Crystal; Functional; Remark; Electron barrier [eV]; Hole barrier [eV]
TiRe/SiGe(110) Schottky junction; r²SCAN with HSE06 band edges; this method failed its lab check; 0.58; 0.45